Computed values

With r2SCAN meta-GGA, we obtain for an O atom (bonded to 1 In, 1 Ga and 1 Zn; 3.06 Å from the defect) at an O vacancy holding one H (charge +1; as H on metal; the missing O was bonded to 2 In and 2 Zn; nearest metals In at 2.0 Å, Zn at 2.2 Å, In at 2.2 Å, Zn at 2.3 Å and Ga at 3.4 Å) in amorphous InGaZnO4 of low density (5.24 g/cm³) (remark: such values missed their lab check; a learned potential made the glass) a ¹⁷O NMR quadrupolar coupling parameter C_Q of 4.68 MHz and a quadrupolar asymmetry parameter η$_Q$ of 0.64.